First-principles data

Q: What does HSE06 give for a vacancy of In beside a vacancy of Se in free-standing monolayer InSe (remark: not checked against measurements)?
A: The E_f^0 referenced to solid indium and solid selenium is 4.13 eV, the E_form of the neutral defect, In-rich is 2.84 eV and the E_form of the neutral defect, Se-rich is 2.84 eV.

Q: What does harmonic transition-state theory on RPBE//rev-vdW-DF2 give for CH2C(O)O* → CH2* + CO2* on Cu(111)?
A: The log10 of the forward rate coefficient in s⁻¹ at 200 °C is 6.4, the log10 of the forward rate coefficient in s⁻¹ at 300 °C is 7.8, the log10 of the forward rate coefficient in s⁻¹ at 400 °C is 8.8 and the log10 of the reverse rate constant in s⁻¹ at 300 °C, per site at unit coverages is 3.2.

Q: What does HSE06 + one-dimensional multiphonon theory give for substitutional lead on the hafnium site (PbHf) in baddeleyite-type HfO2 (total magnetic moment 1 μB for q = -1 and 0 μB for q = -2) (remark: one charge is never the lowest (negative U); such values missed their lab check badly, and real capture can be far faster)?
A: The electron capture cross section by direct multiphonon emission at 300 K for the defect in charge state -1 is 3.6e-22 cm², the electron capture cross section by direct multiphonon emission at 150 K for the defect in charge state -1 is 1.9e-23 cm², the electron capture cross section by direct multiphonon emission at 450 K for the defect in charge state -1 is 3.9e-21 cm², the nonradiative electron capture coefficient at 300 K, direct multiphonon emission, for a center initially in charge state -1 is 3.3e-15 cm³/s and the activation energy of the electron capture cross-section near 300 K, charge state -1 is 0.14 eV.

Q: What does LAK + Landauer transport give for the asymmetric 86° boundary between (8 -9 1 5)- and (4 -3 -1 -15)-terminated grains of hcp Ru (remark: the same calculation in r2SCAN missed its lab check)?
A: The AR is 0.822 fΩ m², the mean probability of electron backscattering into the (8 -9 1 5) grain for incidence from that grain is 54.5 %, the mean probability of electron backscattering into the (4 -3 -1 -15) grain for incidence from that grain is 60.4 % and the Landauer conductance per unit area is 0.6992 ×10¹⁵ S/m².